According to HLE17, Pd substituting for Cu in MgYCu2 in Fm-3m (12.5% Pd) has a N(E) within ~0.4 eV of EF of 0.678 states/eV per atom.
At the r2SCAN+D3(BJ) level, TaNb2WS2O6 in #8 shows a N(E) within ~0.4 eV of EF of 0.303 states/eV per atom and a mixing energy relative to TaNb2WS8 and TaNb2WO8 in the Imm2 structure of 8.635 meV atom⁻¹.